IrTeF in P3m1, trigonal by rev-vdW-DF2 → lowest optical phonon at the zone centre (negative if imaginary) 142.0 cm⁻¹
GaAg₄ in I4̄2m, tetragonal by PET-OMat-S (machine-learned potential) → lowest optical phonon at the zone centre (negative if imaginary) 32.67 cm⁻¹
Cd₈IrCu₃ in Pm3̄m, cubic by PBEsol → lowest optical phonon at the zone centre (negative if imaginary) 66.28 cm⁻¹
Cu₃BrI₂ in Imm2, orthorhombic by PBEsol → lowest optical phonon at the zone centre (negative if imaginary) 44.05 cm⁻¹
C₄H₄As₈ in P2₁/c, monoclinic by rVV10 → lowest optical phonon at the zone centre (negative if imaginary) 30.56 cm⁻¹
NiO2F in C2221 by HSE06 → lowest optical phonon at the zone centre (negative if imaginary) 112.7 cm⁻¹
W3InO9 in P6mm by PET-OMat-S (machine-learned potential) → lowest optical phonon at the zone centre (negative if imaginary) -457.7 cm⁻¹
IrFeZn6 in Pmm2 by MACE-MPA-0 (machine-learned potential) (remark: not the ground state) → lowest optical phonon at the zone centre (negative if imaginary) 63.23 cm⁻¹
BiCa₂NaO₅ in Immm, orthorhombic by MACE-MPA-0 (machine-learned potential) → lowest optical phonon at the zone centre (negative if imaginary) -97.69 cm⁻¹
CaNa₂SiSe₄ in I4̄2m, tetragonal by PBEsol (remark: doubtful: two programs disagree under PBEsol) → lowest optical phonon at the zone centre (negative if imaginary) -38.11 cm⁻¹
CoPtFe6 in P-6m2 by PBEsol (remark: not the ground state) → lowest optical phonon at the zone centre (negative if imaginary) -76.57 cm⁻¹
Ru₂SrO₆ in P6₃/mcm, hexagonal by MACE-MPA-0 (machine-learned potential) → lowest optical phonon at the zone centre (negative if imaginary) 43.76 cm⁻¹
CuCoBa₂N in P4/mmm, tetragonal by PET-OMat-S (machine-learned potential) → lowest optical phonon at the zone centre (negative if imaginary) 44.20 cm⁻¹
Ac₂SeTeH₂ in P3̄m1, trigonal by SevenNet-l3i5 (machine-learned potential) → lowest optical phonon at the zone centre (negative if imaginary) 54.57 cm⁻¹
FeNiSi in P63/mmc by PBEsol → lowest optical phonon at the zone centre (negative if imaginary) -69.93 cm⁻¹
TiZr₄LuGe₄ in P4/m, tetragonal by PBEsol → lowest optical phonon at the zone centre (negative if imaginary) 85.21 cm⁻¹
Sn3Pb5O8 in Cm by MACE-MPA-0 (machine-learned potential) → lowest optical phonon at the zone centre (negative if imaginary) -80.34 cm⁻¹
H₂AlCl₅ in P1, triclinic by SevenNet-l3i5+D3(BJ) (machine-learned potential) → lowest optical phonon at the zone centre (negative if imaginary) 42.61 cm⁻¹
PdPt₂Co in P4/mmm, tetragonal by EAM (force field) → lowest optical phonon at the zone centre (negative if imaginary) 78.00 cm⁻¹
2H-copper(I) gallium oxide, uniaxially strained by +2% along [0001], zero transverse strain by PBEsol → lowest optical phonon at the zone centre (negative if imaginary) 58.78 cm⁻¹, mean electronic relative permittivity 5.995, long-wavelength refractive index (mean over directions) 2.448
GaFeMo in I4mm, tetragonal by HSE06 (remark: doubtful) → lowest optical phonon at the zone centre (negative if imaginary) 187.6 cm⁻¹
MgAt₂ in I4̄2d, tetragonal by PBEsol → lowest optical phonon at the zone centre (negative if imaginary) 26.55 cm⁻¹, mean electronic relative permittivity 4.428, long-wavelength refractive index (mean over directions) 2.104, birefringence (extraordinary less ordinary index) 0.015
Nb₇Ge in I4/mmm, tetragonal by PET-OMat-S (machine-learned potential) → lowest optical phonon at the zone centre (negative if imaginary) 79.18 cm⁻¹
Pb₃BeS₄ in I4̄2m, tetragonal by PBEsol → lowest optical phonon at the zone centre (negative if imaginary) -55.87 cm⁻¹
lithium hexafluorohafnate in P3̄1m, trigonal by PBEsol → lowest optical phonon at the zone centre (negative if imaginary) 152.9 cm⁻¹, mean electronic relative permittivity 2.330, long-wavelength refractive index (mean over directions) 1.526, birefringence (extraordinary less ordinary index) 0.009
TiMo₂N in P6₃/mmc, hexagonal by SevenNet-0 (machine-learned potential) → lowest optical phonon at the zone centre (negative if imaginary) 29.10 cm⁻¹
Sn₄HfS₈Se₂ in C2/m, monoclinic by PET-OMat-S+D3(BJ) (machine-learned potential) → lowest optical phonon at the zone centre (negative if imaginary) 35.00 cm⁻¹
Al₄AgCuMo₁₀ in I4̄2m, tetragonal by SevenNet-0 (machine-learned potential) → lowest optical phonon at the zone centre (negative if imaginary) 74.62 cm⁻¹
orthorhombic silicon(IV) selenide in Ibam, orthorhombic, +1.5% (001) biaxial strain by MACE-MPA-0+D3(BJ) (machine-learned potential) → lowest optical phonon at the zone centre (negative if imaginary) 46.92 cm⁻¹
CoNi2Zn in P4/mmm by r²SCAN+rVV10 (remark: doubtful: it relaxed to a cell whose proportions differ from the given one's by over 8%) → lowest optical phonon at the zone centre (negative if imaginary) 175.4 cm⁻¹
ZrIn₃Bi₃Te₈ in R3̄m, rhombohedral by PET-OMAD-S (machine-learned potential) → lowest optical phonon at the zone centre (negative if imaginary) 31.69 cm⁻¹
C₁₄H₃₀Cl₂N₄O₈ in P1, triclinic, under 4 GPa by rVV10 → lowest optical phonon at the zone centre (negative if imaginary) 44.10 cm⁻¹